Relaxed structures from a DFT study of F on O's site next to a vacancy of O in HfSiO4 (I41/amd)

They can include metastable forms, forms that only their symmetry keeps from distorting, and reference structures, such as a clean host or a free molecule. Many lattices were held, and may come from another functional. Learned potentials proposed many of the starting structures, and made any amorphous part.

A supercell with the defect (1 F, 16 Hf, 62 O and 16 Si atoms, charge +3), relaxed in r2SCAN:
95
Lattice="-6.5812 -6.5812 -5.9708 -6.5812 6.5812 5.9708 -6.5812 6.5812 -5.9708" pbc="T T T"
O -13.214 0.401 -10.746
Si -13.177 1.595 -9.64
O -14.395 1.613 -8.591
O -11.956 1.598 -8.589
Hf -9.887 1.651 -8.208
O -9.831 -2.844 -7.818
O -9.842 -0.416 -7.806
O -16.467 3.717 -7.795
O -9.834 3.734 -7.817
O -13.158 3.704 -7.112
Si -9.857 4.954 -6.753
Si -9.816 -1.634 -6.735
Hf -13.167 1.632 -6.703
Si -16.458 4.92 -6.714
O -11.09 1.71 -6.27
O -8.654 1.67 -6.295
O -8.58 -1.615 -5.67
O -15.241 4.956 -5.654
O -11.064 4.951 -5.67
O -8.626 4.987 -5.674
O -11.034 -1.652 -5.646
O -17.672 4.939 -5.637
Si -9.865 1.692 -5.208
Hf -13.178 4.939 -5.223
Hf -6.546 4.928 -5.194
Hf -6.576 -1.732 -5.092
O -6.598 0.404 -4.971
O -13.309 2.875 -4.822
O -6.579 2.851 -4.815
O -13.163 6.986 -4.803
O -6.595 -3.772 -4.745
O -13.099 0.429 -4.748
O -16.445 7.03 -4.158
O -9.913 7.052 -4.167
O -9.907 0.459 -4.13
O -9.795 2.886 -4.09
Hf -9.791 5.032 -3.867
Si -6.56 1.574 -3.803
Si -13.271 1.677 -3.76
Hf -9.874 -1.651 -3.75
Hf -16.458 4.955 -3.738
Si -13.172 8.184 -3.719
O -11.886 4.793 -3.377
F -14.408 4.959 -3.4
O -7.793 -1.651 -3.291
O -5.371 -1.659 -3.291
O -7.803 4.881 -3.286
O -5.374 4.946 -3.315
O -7.765 1.573 -2.693
O -5.364 1.57 -2.71
O -11.967 2.089 -2.715
O -14.355 1.622 -2.581
O -11.981 8.149 -2.601
O -14.369 8.192 -2.612
Hf -3.312 1.666 -2.262
Si -6.58 -1.661 -2.2
Hf -9.749 1.532 -2.247
Si -11.911 3.711 -2.22
Si -6.571 4.917 -2.217
Hf -9.877 8.243 -2.223
O -9.835 6.127 -1.881
O -9.89 -0.451 -1.842
O -3.272 -0.411 -1.845
O -10.29 3.726 -1.715
O -6.564 3.688 -1.16
O -13.162 10.372 -1.154
O -6.587 -0.44 -1.141
O -12.997 3.76 -1.059
O -6.58 6.123 -1.125
Hf -13.177 8.404 -0.77
Hf -6.566 1.625 -0.745
Si -9.903 5.048 -0.697
Hf -13.253 1.587 -0.616
O -11.117 1.583 -0.369
O -8.68 1.687 -0.371
O -4.523 1.675 -0.362
O -2.105 1.685 -0.302
O -11.103 8.227 -0.332
O -8.672 8.197 -0.338
O -8.666 4.878 0.3
O -11.136 5.121 0.339
Si -9.905 1.654 0.726
Si -3.34 1.694 0.742
Hf -6.546 4.902 0.742
Si -9.879 8.234 0.745
O -6.575 2.832 1.185
O -9.929 2.881 1.792
O -3.32 2.88 1.838
O -9.832 7.023 1.824
O -9.865 9.452 1.82
Hf -9.854 4.953 2.255
O -5.351 4.931 2.642
O -7.781 4.953 2.634
Si -6.569 4.989 3.705
O -6.517 6.202 4.779

A supercell with the defect (1 F, 16 Hf, 62 O and 16 Si atoms, charge +3), relaxed in HSE06:
95
Lattice="-6.5812 -6.5812 -5.9708 -6.5812 6.5812 5.9708 -6.5812 6.5812 -5.9708" pbc="T T T"
O -13.211 0.405 -10.747
Si -13.176 1.596 -9.638
O -14.391 1.612 -8.586
O -11.957 1.601 -8.586
Hf -9.884 1.649 -8.208
O -9.834 -2.843 -7.821
O -9.841 -0.42 -7.808
O -16.471 3.719 -7.799
O -9.837 3.736 -7.821
O -13.159 3.709 -7.11
Si -9.857 4.953 -6.755
Si -9.815 -1.636 -6.735
Hf -13.166 1.633 -6.702
Si -16.46 4.918 -6.715
O -11.085 1.703 -6.273
O -8.654 1.671 -6.297
O -8.581 -1.622 -5.67
O -15.245 4.952 -5.655
O -11.061 4.954 -5.669
O -8.63 4.983 -5.673
O -11.031 -1.654 -5.643
O -17.671 4.938 -5.635
Si -9.863 1.689 -5.208
Hf -13.18 4.94 -5.226
Hf -6.547 4.93 -5.192
Hf -6.577 -1.733 -5.087
O -6.596 0.407 -4.97
O -13.103 0.435 -4.752
O -13.304 2.875 -4.826
O -6.577 2.85 -4.818
O -13.158 6.989 -4.803
O -6.599 -3.774 -4.746
O -16.446 7.032 -4.156
O -9.908 7.053 -4.165
O -9.898 0.458 -4.129
O -9.795 2.881 -4.089
Hf -9.793 5.032 -3.872
Hf -9.877 -1.655 -3.751
Si -6.558 1.575 -3.802
Si -13.27 1.681 -3.762
Hf -16.462 4.955 -3.739
Si -13.17 8.186 -3.718
O -11.882 4.781 -3.379
F -14.411 4.965 -3.408
O -7.791 -1.651 -3.293
O -5.377 -1.66 -3.293
O -7.803 4.888 -3.29
O -5.379 4.947 -3.317
O -7.761 1.574 -2.692
O -5.366 1.576 -2.707
O -11.967 2.087 -2.718
O -14.352 1.626 -2.582
O -14.364 8.191 -2.609
O -11.982 8.158 -2.599
Hf -3.312 1.666 -2.264
Si -6.582 -1.659 -2.199
Hf -9.742 1.526 -2.248
Si -11.906 3.704 -2.22
Si -6.575 4.92 -2.218
Hf -9.876 8.242 -2.221
O -9.844 6.124 -1.88
O -9.891 -0.454 -1.844
O -3.273 -0.414 -1.849
O -10.291 3.726 -1.712
O -6.57 3.693 -1.158
O -13.161 10.377 -1.154
O -6.588 -0.441 -1.139
O -12.986 3.753 -1.056
O -6.58 6.121 -1.122
Hf -13.176 8.414 -0.769
Hf -6.563 1.627 -0.743
Si -9.91 5.048 -0.695
Hf -13.253 1.586 -0.612
O -11.114 1.585 -0.371
O -8.681 1.68 -0.374
O -4.518 1.674 -0.362
O -2.105 1.681 -0.305
O -11.101 8.227 -0.336
O -8.676 8.198 -0.34
O -8.672 4.882 0.302
O -11.138 5.118 0.344
Si -9.904 1.653 0.725
Si -3.337 1.691 0.741
Hf -6.548 4.904 0.74
Si -9.881 8.234 0.744
O -6.576 2.83 1.182
O -9.925 2.877 1.793
O -3.315 2.876 1.839
O -9.836 7.026 1.825
O -9.868 9.449 1.821
Hf -9.855 4.952 2.255
O -5.356 4.938 2.639
O -7.78 4.955 2.632
Si -6.571 4.993 3.704
O -6.522 6.202 4.782

A supercell with the defect (1 F, 16 Hf, 62 O and 16 Si atoms, charge +3), relaxed in PBEsol:
95
Lattice="-6.5812 -6.5812 -5.9708 -6.5812 6.5812 5.9708 -6.5812 6.5812 -5.9708" pbc="T T T"
O -13.212 0.401 -10.757
Si -13.175 1.595 -9.641
O -14.396 1.614 -8.581
O -11.952 1.599 -8.58
Hf -9.885 1.651 -8.209
O -9.832 -2.848 -7.827
O -9.84 -0.415 -7.814
O -16.465 3.717 -7.804
O -9.835 3.73 -7.826
O -13.158 3.702 -7.101
Si -9.859 4.952 -6.752
Si -9.818 -1.636 -6.733
Hf -13.167 1.632 -6.703
Si -16.457 4.921 -6.712
O -11.09 1.707 -6.282
O -8.65 1.667 -6.304
O -8.582 -1.617 -5.657
O -11.069 4.948 -5.658
O -8.625 4.983 -5.665
O -11.04 -1.655 -5.637
O -17.672 4.939 -5.625
O -15.238 4.956 -5.643
Si -9.865 1.69 -5.209
Hf -13.177 4.94 -5.222
Hf -6.547 4.929 -5.195
Hf -6.577 -1.73 -5.091
O -6.599 0.402 -4.984
O -6.594 -3.768 -4.755
O -13.098 0.424 -4.762
O -13.304 2.877 -4.827
O -6.576 2.854 -4.824
O -13.162 6.987 -4.815
O -9.913 7.049 -4.158
O -9.907 0.454 -4.123
O -9.8 2.886 -4.079
O -16.442 7.028 -4.149
Hf -9.792 5.028 -3.862
Si -6.56 1.573 -3.805
Si -13.274 1.671 -3.761
Hf -9.874 -1.65 -3.748
Hf -16.452 4.955 -3.736
Si -13.171 8.189 -3.722
O -11.89 4.81 -3.379
F -14.4 4.961 -3.396
O -5.369 -1.659 -3.299
O -7.796 -1.65 -3.298
O -7.803 4.884 -3.299
O -5.368 4.951 -3.325
O -7.768 1.575 -2.685
O -5.364 1.568 -2.699
O -11.967 2.08 -2.705
O -14.359 1.614 -2.572
O -14.37 8.193 -2.605
O -11.977 8.154 -2.597
Hf -3.314 1.665 -2.261
Si -6.58 -1.661 -2.199
Hf -9.753 1.537 -2.247
Si -11.917 3.716 -2.22
Si -6.569 4.921 -2.22
Hf -9.877 8.244 -2.225
O -9.896 -0.447 -1.85
O -3.275 -0.409 -1.853
O -9.829 6.131 -1.89
O -10.281 3.725 -1.724
O -6.566 3.688 -1.154
O -6.588 -0.438 -1.131
O -13.012 3.767 -1.053
O -6.581 6.128 -1.117
O -13.161 10.37 -1.144
Hf -13.176 8.402 -0.774
Hf -6.568 1.626 -0.748
Si -9.9 5.052 -0.695
Hf -13.25 1.592 -0.619
O -11.118 1.59 -0.38
O -8.676 1.688 -0.379
O -4.525 1.675 -0.371
O -2.104 1.686 -0.313
O -11.106 8.221 -0.345
O -8.67 8.198 -0.346
O -8.662 4.875 0.314
O -11.141 5.121 0.345
Si -9.904 1.655 0.726
Si -3.341 1.694 0.742
Hf -6.547 4.903 0.74
Si -9.881 8.234 0.744
O -6.577 2.838 1.172
O -9.929 2.883 1.803
O -3.317 2.882 1.849
O -9.834 7.019 1.832
O -9.868 9.453 1.829
Hf -9.856 4.952 2.256
O -5.35 4.933 2.634
O -7.785 4.954 2.626
Si -6.57 4.99 3.706
O -6.517 6.202 4.793

A supercell with the defect (1 F, 16 Hf, 62 O and 16 Si atoms, charge +3), relaxed in RPBE:
95
Lattice="-6.5812 -6.5812 -5.9708 -6.5812 6.5812 5.9708 -6.5812 6.5812 -5.9708" pbc="T T T"
O -13.219 0.394 -10.749
Si -13.176 1.594 -9.645
O -14.401 1.617 -8.595
O -11.951 1.592 -8.592
Hf -9.888 1.652 -8.209
O -9.825 -2.849 -7.816
O -9.848 -0.408 -7.803
O -16.46 3.713 -7.79
O -9.827 3.727 -7.818
O -13.156 3.697 -7.115
Si -9.856 4.951 -6.751
Si -9.818 -1.632 -6.734
Hf -13.167 1.63 -6.704
Si -16.451 4.921 -6.708
O -11.097 1.721 -6.271
O -8.65 1.656 -6.294
O -8.577 -1.602 -5.671
O -11.071 4.938 -5.667
O -8.618 4.987 -5.675
O -11.042 -1.655 -5.646
O -17.67 4.937 -5.632
O -15.229 4.958 -5.644
Si -9.868 1.693 -5.208
Hf -13.171 4.941 -5.22
Hf -6.541 4.921 -5.195
Hf -6.578 -1.728 -5.103
O -6.604 0.396 -4.982
O -6.587 -3.766 -4.751
O -13.318 2.883 -4.814
O -6.576 2.85 -4.818
O -13.165 6.983 -4.814
O -13.086 0.421 -4.747
O -16.44 7.027 -4.161
O -9.917 7.048 -4.172
O -9.924 0.455 -4.13
O -9.792 2.893 -4.089
Hf -9.787 5.031 -3.862
Si -6.561 1.568 -3.808
Si -13.273 1.673 -3.759
Hf -9.872 -1.646 -3.748
Hf -16.445 4.957 -3.731
Si -13.172 8.177 -3.719
O -11.889 4.841 -3.359
F -14.393 4.985 -3.352
O -5.363 -1.659 -3.296
O -7.797 -1.648 -3.293
O -7.803 4.868 -3.286
O -5.361 4.948 -3.313
O -7.771 1.57 -2.697
O -5.36 1.559 -2.714
O -11.963 2.091 -2.716
O -14.36 1.611 -2.577
O -11.977 8.118 -2.601
O -14.374 8.17 -2.612
Hf -3.314 1.667 -2.261
Si -6.577 -1.663 -2.204
Hf -9.756 1.541 -2.247
Si -11.922 3.729 -2.219
Si -6.566 4.916 -2.218
Hf -9.878 8.243 -2.225
O -9.811 6.134 -1.887
O -9.891 -0.443 -1.837
O -3.277 -0.405 -1.84
O -10.285 3.723 -1.714
O -6.561 3.681 -1.16
O -13.16 10.354 -1.158
O -6.585 -0.438 -1.143
O -13.036 3.78 -1.073
O -6.583 6.128 -1.125
Hf -13.178 8.379 -0.776
Hf -6.571 1.623 -0.748
Si -9.898 5.055 -0.699
Hf -13.252 1.59 -0.622
O -11.124 1.585 -0.373
O -8.676 1.7 -0.371
O -4.53 1.68 -0.364
O -2.102 1.694 -0.302
O -11.108 8.213 -0.334
O -8.665 8.195 -0.337
O -8.66 4.865 0.302
O -11.149 5.147 0.321
Si -9.907 1.658 0.725
Si -3.344 1.698 0.741
Hf -6.546 4.9 0.743
Si -9.879 8.234 0.744
O -6.577 2.837 1.193
O -9.94 2.889 1.791
O -3.323 2.887 1.842
O -9.823 7.017 1.824
O -9.865 9.458 1.819
Hf -9.854 4.954 2.255
O -5.344 4.925 2.644
O -7.786 4.954 2.637
Si -6.567 4.982 3.707
O -6.506 6.201 4.781
